Task: estimate the mTASK result for K4Na2PBi (P-6m2, no. 187).
Answer: hole effective mass (harmonic mean over directions) 0.919 m₀

Q: What does SCAN give for wolframite-type MgWO4 (P2/c) (-1% uniaxial strain along [010]) (remark: doubtful)?
A: The hole effective mass (harmonic mean over directions) is 3.924 m₀.

Q: What does HSE06+D3 give for C18H16N2S4 (P-1, no. 2) (remark: doubtful)?
A: The hole effective mass (harmonic mean over directions) is 5.125 m₀.

Task: estimate the DFT (r2SCAN) result for carbon disulfide (CS2) (P42/mnm, no. 136) (external pressure of 0.5 GPa) (remark: doubtful).
Answer: hole effective mass (harmonic mean over directions) 1.017 m₀

Task: estimate the GFN1-xTB (tight binding) result for B4SbAsP2 (Pm).
Answer: hole effective mass (harmonic mean over directions) 0.256 m₀

Task: estimate the DFT (PBEsol) result for CdAgTlS2 (P2/c, no. 13).
Answer: hole effective mass (harmonic mean over directions) 0.839 m₀

Task: estimate the DFT (PBEsol) result for Mg3Pb3Se5Te (P3m1).
Answer: hole effective mass (harmonic mean over directions) 0.836 m₀

Q: What does DFT (r2SCAN) give for C8H6Te2 (P21/c, no. 14) (external pressure of 0.5 GPa) (remark: doubtful)?
A: The hole effective mass (harmonic mean over directions) is 1.260 m₀.

Q: What does DFT (PBEsol) give for Zn2SnMgO4 (Pmm2, no. 25) (remark: doubtful)?
A: The hole effective mass (harmonic mean over directions) is 1.093 m₀.

Q: What does HLE17 give for TlK2PO4 (Imm2, no. 44) (-1.5% equibiaxial strain in (001)) (remark: doubtful)?
A: The hole effective mass (harmonic mean over directions) is 1.582 m₀.

Q: What does DFT-LDA give for Zn3Pb2Se5 (R3m, no. 160) (external pressure of 3 GPa)?
A: The hole effective mass (harmonic mean over directions) is 0.444 m₀.

Q: What does HLE17 give for YAB (YAl3B4O12) (R32) (at 4 GPa) (remark: doubtful)?
A: The hole effective mass (harmonic mean over directions) is 8.474 m₀.